First-principles data

## carbon (Fd-3m, #227), complex formed by substitutional nitrogen and substitutional boron, charge -1, spin 1/2, about Cs symmetry, nucleus: C with 4 C at 1.53 to 1.55 Å, 2.36 Å from the atom with the most spin
DD-PBE0 on HSE06 geometries results
isotropic ¹³C hyperfine coupling a: 32.0 MHz
axial ¹³C hyperfine coupling b (A∥ = a + 2b): 2.26 MHz
net spin on the atom (in its Voronoi cell): 0.024 electrons

## 4H-silicon carbide, complex formed by oxygen on the carbon site and germanium on the silicon site, 4H polytype, charge +1, spin 1/2, on the hexagonal site of C and the quasi-cubic site of Si, about Cs symmetry, nucleus: C with 4 Si at 1.87 to 1.89 Å, 4.64 Å from the atom with the most spin
DD-PBE0 on HSE06 geometries results
isotropic ¹³C hyperfine coupling a: 17.6 MHz
axial ¹³C hyperfine coupling b (A∥ = a + 2b): 1.69 MHz
net spin on the atom (in its Voronoi cell): 0.018 electrons